{"compound": "IGZO (InGaZnO4)", "space_group": "P2/m", "system": "point defect W_Ga, Ga and Zn ordered in rows, charge +2, spin 1/2, about Cs symmetry, nucleus: In with 6 O at 2.15 to 2.32 Å, 3.73 Å from the atom with the most spin", "method": "r2SCAN on HSE06 geometries", "remark": "sensitive to the k-mesh", "indium-115 quadrupole coupling constant eQV_zz/h [MHz]": 211, "local spin population from Voronoi analysis [electrons]": 0.006}
{"compound": "cubic indium oxide", "system": "point defect Ag_In, charge -1, spin 1/2, on the In site with 6 O at a mean 2.19 Å, about C2 symmetry, nucleus: In with 6 O at 2.09 to 2.22 Å, 3.43 Å from the atom with the most spin, mean of 2 alike", "method": "HSE06", "indium-115 quadrupole coupling constant eQV_zz/h [MHz]": 151, "nuclear quadrupole coupling asymmetry η": 0.62, "local spin population from Voronoi analysis [electrons]": -0.001, "spin-up minus spin-down s occupation in the atom's PAW sphere [electrons]": -0.001, "p-projected spin magnetization within the atom's PAW sphere [electrons]": -0.001}